ordered Hf0.5Zr0.5O2 [Pc], aluminum-tungsten pair (AlZr–WHf), polar orthorhombic phase, Hf and Zr in alternate (001) planes, charge 0, spin 1/2, about C1 symmetry, nucleus: Hf with 7 O at 2.06 to 2.30 Å, 3.44 Å from the atom with the most spin by HSE06 → net spin on the atom (in its Voronoi cell) 0.004 electrons, net d spin on the atom (in its PAW sphere) 0.002 electrons
m-HfO2, iridium in an interstitial position (Ir_i), charge +2, spin 1/2, about Ci symmetry, nucleus: Ir with 4 O at 2.01 to 2.03 Å and 2 Hf at 2.58 Å, part of the defect and with the most spin by DD-PBE0 on HSE06 geometries → net spin on the atom (in its Voronoi cell) 0.772 electrons
4H-SiC [P6_3mc], calcium incorporated on the silicon sublattice (CaSi), 4H polytype, charge -1, spin 1/2, on the quasi-cubic site of Si, about Cs symmetry, nucleus: C with 4 Si at 1.87 to 1.90 Å, 2.73 Å from the atom with the most spin, mean of 2 alike by r²SCAN on HSE06 geometries → net spin on the atom (in its Voronoi cell) 0.055 electrons
diamond cubic Si [Fd-3m], S on Si's site next to S on Si's site, charge +1, spin 1/2, about D3d symmetry, nucleus: Si with 1 S at 2.30 Å and 3 Si at 2.33 to 2.36 Å, with the most spin, mean of 6 alike by PBEsol on HSE06 geometries (remark: probably depends on the cell's size; sensitive to the k-mesh) → net spin on the atom (in its Voronoi cell) 0.043 electrons
HfSiO4 [I41/amd], Bi on Hf's site, charge 0, spin 1/2, about D2d symmetry, nucleus: Hf with 8 O at 2.10 to 2.29 Å, 3.65 Å from the atom with the most spin, mean of 4 alike by PBEsol on HSE06 geometries → net spin on the atom (in its Voronoi cell) -0.001 electrons
monoclinic ZrO2 [P21/c], F on O's site next to Sr on Zr's site, charge 0, spin 1/2, on the O site with 3 Zr at a mean 2.09 Å, about C1 symmetry, nucleus: Zr with 7 O at 2.04 to 2.31 Å, 3.94 Å from the atom with the most spin by HSE06 (remark: this charge is never the stable one) → net spin on the atom (in its Voronoi cell) 0.007 electrons, net s spin on the atom (in its PAW sphere) 0.001 electrons, net p spin on the atom (in its PAW sphere) 0.002 electrons, net d spin on the atom (in its PAW sphere) 0.002 electrons
α-GaN, manganese-zinc pair (MnGa–ZnGa), charge 0, spin 3/2, about Cs symmetry, nucleus: Mn with 4 N at 1.81 to 1.94 Å, part of the defect and with the most spin by r²SCAN on HSE06 geometries → net spin on the atom (in its Voronoi cell) 2.909 electrons